Formula, Space group, Case, Functional, Remark, Result
SiC, F-43m, "B on Si's site at the Si core of the 90° Shockley partial, Burgers vector 1/6⟨112⟩, line along ⟨110⟩, glide plane (111), core structure: glide set, with the double-period reconstruction, one defect per 12.3 Å of line", HSE06 on r²SCAN geometries, the same calculation in r2SCAN missed its lab check in Si, "dislocation binding energy for a Fermi level 0.64 eV above the valence band maximum, positive if attractive 2.99 eV; dislocation binding energy for a Fermi level 2.23 eV above the valence band maximum, positive if attractive 0.67 eV"
cubic silicon, Fd-3m, "interstitial Ga in the core of the full 60° dislocation, Burgers vector 1/2⟨110⟩, line along ⟨110⟩, glide plane (111), core structure: glide set, with a 5/7 ring and its core atoms paired along the line, one defect per 15.4 Å of line", r2SCAN meta-GGA, this method missed its lab check; the clean dislocation would itself be charged, "defect–dislocation binding energy for q = +1, positive for attraction 1.67 eV"